We ran r²SCAN on VNbO<sub>5</sub> (Pmn2<sub>1</sub>) and found that its incompressibility is 124 GPa.
When FeZnO<sub>2</sub> (Fdd2) (start: HSE06) is calculated with spin-polarised G0W0@HSE06 (with r2SCAN+U's spin-orbit coupling added), the HSE06+G0W0 band gap with spin-orbit coupling is 1.29 eV, the conduction-band-edge exchange splitting ΔE<sub>ex</sub> (G₀W₀/HSE06 + SOC) is 0.00 eV and the energy of the lowest unoccupied d state above the CBM (G0W0 on HSE06, with SOC) is 2.97 eV.
When CaMgMn2Ge2 (P4mm) is calculated with r²SCAN, the total magnetic moment per atom is 0.00 Bohr magnetons per atom.
When Pb<sub>4</sub>Pd<sub>4</sub>CoZr<sub>4</sub> (P-43m) is calculated with r²SCAN, the incompressibility is 120 GPa.
When Al<sub>3</sub>Mn<sub>4</sub>Hf<sub>2</sub>C<sub>3</sub> (Cmcm) is calculated with r²SCAN, the shear elastic modulus is 122 GPa and the elastic modulus (E) is 280 GPa.
We ran r2SCAN+rVV10 on Cs2TlSb (Fm-3m) and found that its formation enthalpy is -0.24 eV atom⁻¹.
When AlDy<sub>2</sub>RbO<sub>5</sub> (P2<sub>1</sub>/c) is calculated with r²SCAN, the atomic volume is 16.6 A^3/atom.
When TiCaC (P-3) is calculated with r²SCAN (remark: the magnetic order is undecided), the total magnetic moment per atom is 0.01 Bohr magnetons per atom.
We ran r²SCAN on BiNbO4 (P213) and found that its ρ<sub>calc</sub> is 6.37 g cm⁻³, its formation energy ΔE<sub>cp</sub> relative to the most competing phases is 106 meV atom⁻¹ and its cohesive energy (E<sub>coh</sub>) is 5.54 eV atom⁻¹. Experimentally, BiNbO4 (phase not stated) has a density of 7.297 g/cm³ (from XRD lattice parameters).
We ran r2SCAN+U on Cu2AlCrO4 (P-3m1) and found that its shear elastic modulus is 68 GPa and its elastic modulus (E) is 181 GPa.
When Na4CdO3 (I-4m2) is calculated with derived from G0W0@HSE06, the one-shot GW bandgap correction ΔE<sub>g</sub> on top of HSE06 is 1.14 eV.
We ran r²SCAN on the (100) surface of Ca2TaWO6 (P21/c) and found that its surface energy σ is 1.43 J/m2.